DFT results

| Formula | Symmetry | Case | Functional | Result |
|---|---|---|---|---|
| Gd2Co7-type Ni7Y2 | - | interstitial H atom | r²SCAN | H binding energy (one added atom) 0.20 eV; relaxation volume of one H interstitial 3.2 Å3; H-induced change in net cell magnetic moment (one atom added) -0.42 Bohr magnetons |
| LuPtP | P-6m2 | (0001) surface | r²SCAN | surface energy 1.69 J/m^2 |
| ZnMgY | P-62m, #189 | (21-30)-oriented surface | r²SCAN | surface energy 1.24 J/m^2 |
| silver aluminum telluride (AgAlTe2) | I-42d, #122 | neutral Al vacancy defect | r²SCAN | vacancy-induced change in total magnetic moment 2.45 Bohr magnetons |